Relaxed structures from a DFT study of the gas-phase reaction Ru(C2H5)Cp(CO)2 + Si(NH2)4 → Ru(C2H5)(NH2)(CO)2 + Si(NH2)3(cyclo[CHCHCHCHCH]); second reactant: a molecular model of an amino group, surface modeled: silicon nitride

They can include metastable forms and fragments. Learned potentials proposed many of the starting structures.

A free molecule (4 C, 7 H, 1 N, 2 O and 1 Ru atoms, singlet), relaxed in ωB97X-D3(BJ):
15
pbc="F F F"
Ru -0.232 -0.541 0.519
C 0.389 1.226 -0.269
H 1.469 1.221 -0.468
H 0.085 2.173 0.189
C -0.462 0.79 -1.439
H -1.032 -0.199 -1.23
H -1.291 1.47 -1.678
H 0.107 0.54 -2.346
C -1.626 0.348 1.442
O -2.492 0.846 2.007
C 0.743 -0.647 2.076
O 1.381 -0.653 3.029
N 0.732 -1.975 -0.4
H 0.727 -2.086 -1.407
H 1.501 -2.513 -0.027

An intermediate (9 C, 18 H, 4 N, 2 O, 1 Ru and 1 Si atoms, singlet), relaxed in ωB97X-D3(BJ):
35
pbc="F F F"
Ru 0.938 0.376 0.527
C 0.583 0.158 2.588
H -0.512 0.059 2.722
H 1.009 -0.815 2.891
C 1.097 1.231 3.547
H 2.186 1.376 3.449
H 0.621 2.208 3.366
H 0.898 0.965 4.601
C 0.111 1.927 -2.345
H 0.068 3.015 -2.428
C -0.893 1.052 -2.613
H -1.896 1.314 -2.959
C -0.46 -0.336 -2.314
H -0.598 -1.045 -3.141
C 0.972 -0.171 -1.916
H 1.68 -0.999 -1.86
C 1.287 1.173 -1.901
H 2.288 1.591 -1.781
C 2.737 -0.049 0.836
O 3.827 -0.333 1.054
C 1.257 2.209 0.725
O 1.415 3.338 0.85
N -1.137 0.492 0.193
H -1.461 1.287 -0.344
H -1.637 0.497 1.076
Si -1.237 -1.213 -0.756
N -1.061 -2.844 -1.52
H -1.277 -3.635 -0.922
H -1.55 -2.988 -2.395
N -2.922 -1.322 -0.392
H -3.48 -2.091 -0.724
H -3.47 -0.584 0.016
N 0.127 -1.609 0.427
H -0.189 -1.843 1.362
H 0.679 -2.386 0.085
